Crystal; Space group; Theory; Elastic stiffness C11 [GPa]; Elastic stiffness C12 [GPa]; Elastic stiffness C13 [GPa]; Elastic stiffness C33 [GPa]; Elastic stiffness C44 [GPa]; Elastic stiffness C66 [GPa]
Ag₂Pt₅Fe; I4/mmm; r2SCAN meta-GGA; 266; 170; 165; 253; 82.6; 92.5